DFT results

* Na1 Sb1 Sr1 (space group F-43m): r2SCAN meta-GGA maximum thickness-shear mode (TSM) coupling k² 3.5 %, largest thin-film transverse piezoelectric coefficient e31,f 0.24 C/m², maximum energy harvesting figure of merit e31,f²/ε 0.7 GPa